Computed values

With HSEsol, we obtain for Fe6Co intermetallic (R-3m, no. 166) (3 GPa) a near-Fermi-level density of states (DOS, window half-width ≈ 0.2 eV) of 0.434 states/eV per atom, a DOS spin polarization near E_F of -56.82 % and a largest on-site spin moment of 2.985 Bohr magnetons. With PET-OMat-S (machine-learned potential), we obtain for Cu5In2 intermetallic (Cccm, no. 66) (remark: without LO-TO splitting) a highest Γ-point phonon frequency of 223 1/cm.